{"compound": "(11-20)-oriented SrIn₂SnO₆ surface", "space_group": "R-3", "system": "5.5 Å slab", "method": "HISS+SOC", "calculated bandgap energy [eV]": 4.1}